We ran PBEsol on the (1 1 0) facet of niobium diarsenide (NbAs2) (space group #12) (9.3 Å thick) and found that its work function is 5.0 eV. We ran N12 on the CaRuCuSi2 (1 0 0) surface (space group #119) (8.0 Å thick) and found that its work function is 3.6 eV. We ran PBEsol on the NbW2 (10-10) surface (space group #164) (11.7 Å thick) and found that its work function is 4.3 eV. We ran PBEsol on the (001) surface of ZrCoGe (space group P4/nmm) (12.8 Å film) and found that its work function is 3.1 eV.